DFT results

Cu2RhGe (Fmmm) was studied in r²SCAN, where its 3d orbital population per Cu atom (occupied states) equals 9.7, its centroid of the occupied Cu 3d PDOS (EF = 0) equals -3.33 eV, its 4d orbital population per Rh atom (occupied states) equals 8.5, its centroid of the occupied Rh 4d PDOS (EF = 0) equals -2.98 eV, its 4s orbital population per Ge atom (occupied states) equals 1.5 and its centroid of the occupied Ge 4s PDOS (EF = 0) equals -9.74 eV.

Within r²SCAN, Ca2NpN3 (C2/m) is found to have a distance between the nearest neptunium and nitrogen atoms of 2.28 Å and a distance between the nearest calcium and nitrogen atoms of 2.43 Å.

samarium calcium oxoborate (Cm) was studied in r2SCAN shifted to the HSE06 gap, where its zero-frequency electronic refractive index equals 1.72, its optical dielectric constant equals 2.94, its RI at 589 nm equals 1.73, its optical birefringence (λ → ∞) equals 0.028, its birefringence (λ = 589 nm) equals 0.029 and its Abbe's number equals 58.

Sr2AgSbO6 (P21/c) was studied in r2SCAN shifted to the HSE06 gap, where its calculated absorption onset relative to the band gap equals 0.15 eV, its direct absorption onset at α = 10 μm⁻¹ equals 2.69 eV, its direct optical absorption coefficient α at λ = 589 nm equals 0.00 per μm and its ideal solar cell efficiency for a 0.5 μm thick absorber with direct absorption only equals 9.1 %.

CrNi2Ir (Pmm2) was studied in r²SCAN, where its calculated energy gap including spin-orbit interaction equals 0.00 eV.

Within r²SCAN, RuTa4S8 (P63/mmc) is found to have an average Bader volume per Ru atom of 14.1 Å^3, an average Bader volume per Ta atom of 13.0 Å^3 and an average Bader volume per S atom of 20.4 Å^3.

Within r2SCAN+rVV10, CeIBr3 (C2/m) is found to have an electron effective mass along b of 25 m_e.

Within r²SCAN, HfFe2Al10 (Cmcm) is found to have a Vzz(Hf) of 9.75 ×10²¹ V/m², an electric field gradient asymmetry η at the hafnium nucleus of 0.10, a Hf NQCC (absolute value) of 795 MHz, a position of the highest-frequency peak in the hafnium NQR spectrum of 170 MHz, a Vzz(Fe) of 2.00 ×10²¹ V/m² and an electric field gradient asymmetry η at the iron nucleus of 0.25.